Simulation summary

Crystal; Case; Method; Remark; Result
amorphous Ga-Zn oxide (Ga:Zn = 1:1); "Zn atom (bonded to 4 O; 3.76 Å from the defect) at an O vacancy (charge 0; the missing O was bonded to 1 Ga and 2 Zn; nearest metals Ga at 1.5 Å, Zn at 1.6 Å, Zn at 1.8 Å, Zn at 2.9 Å and Zn at 3.8 Å)"; r2SCAN; "such values missed their lab check; a learned potential made the glass; the sign means little, as η is near 1"; "C_Q (e²qQ/h) of ⁶⁷Zn -10.5 MHz; EFG tensor asymmetry 0.93"
amorphous Ga-Zn-O with Ga:Zn = 1:2; "Zn atom (bonded to 4 O; 3.76 Å from the defect) at an O vacancy (charge +2; the missing O was bonded to 1 Ga and 2 Zn; nearest metals Zn at 2.3 Å, Zn at 2.6 Å, Ga at 2.9 Å, Zn at 3.1 Å and Zn at 3.1 Å)"; LAK on r2SCAN geometries; "such values missed their lab check; a learned potential made the glass"; C_Q (e²qQ/h) of ⁶⁷Zn -24.0 MHz
amorphous In-Zn oxide (In:Zn = 1:5); "Zn atom (neighbours O at 1.90, 1.99 and 2.10 Å; H at 1.61 Å; nearest metal Zn at 2.63 Å; 1.61 Å from the defect) at an O vacancy holding one H (charge +1; as H on metal; the missing O was bonded to 1 In and 3 Zn; nearest metals Zn at 2.1 Å, Zn at 2.2 Å, Zn at 2.4 Å, In at 2.4 Å and Zn at 3.1 Å)"; HSE06 on r2SCAN geometries; "such values missed their lab check; a learned potential made the glass; the sign means little, as η is near 1"; "C_Q (e²qQ/h) of ⁶⁷Zn -24.1 MHz; EFG tensor asymmetry 0.92"
amorphous In-Zn-O with In:Zn = 1:2; Zn atom (bonded to 4 O at 1.93 to 2.03 Å), no defects, quench #3; r2SCAN with semicore states; "such values missed their lab check; a learned potential made the glass"; C_Q (e²qQ/h) of ⁶⁷Zn 25.9 MHz
amorphous Ga-Zn-O with Ga:Zn = 1:5; Zn atom (bonded to 4 O at 1.93 to 2.04 Å), no defects, quench #6; r2SCAN with semicore states; "such values missed their lab check; a learned potential made the glass"; C_Q (e²qQ/h) of ⁶⁷Zn 20.9 MHz
a-In–Ga–Zn–O with cation ratio In:Ga:Zn = 2:1:2; "Zn atom (bonded to 4 O; 3.81 Å from the defect) at an O vacancy holding one H (charge +1; as H on metal; the missing O was bonded to 1 In, 1 Ga and 1 Zn; nearest metals Ga at 1.9 Å, Zn at 2.2 Å, Zn at 2.7 Å, In at 3.0 Å and Ga at 3.7 Å)"; r2SCAN; "such values missed their lab check; a learned potential made the glass; the sign means little, as η is near 1"; "C_Q (e²qQ/h) of ⁶⁷Zn 21.7 MHz; EFG tensor asymmetry 0.92"
a-In–Ga–Zn–O with cation ratio In:Ga:Zn = 2:1:3; "Zn atom (bonded to 4 O; 3.69 Å from the defect) at an O vacancy (charge 0; the missing O was bonded to 1 In and 3 Zn; nearest metals In at 1.4 Å, Zn at 1.9 Å, Zn at 2.0 Å, Zn at 2.2 Å and Zn at 3.2 Å)"; LAK on r2SCAN geometries; "such values missed their lab check; a learned potential made the glass"; C_Q (e²qQ/h) of ⁶⁷Zn 26.1 MHz
amorphous In-Zn-O with In:Zn = 1:3; "Zn atom (bonded to 5 O; 3.99 Å from the defect) at interstitial H (charge -1; as H on metal; nearest metals Zn at 1.5 Å, Zn at 1.8 Å, Zn at 2.1 Å, Zn at 2.7 Å and Zn at 3.1 Å)"; LAK on r2SCAN geometries; "such values missed their lab check; a learned potential made the glass; usually not the lowest form at this charge; the sign means little, as η is near 1"; C_Q (e²qQ/h) of ⁶⁷Zn 15.0 MHz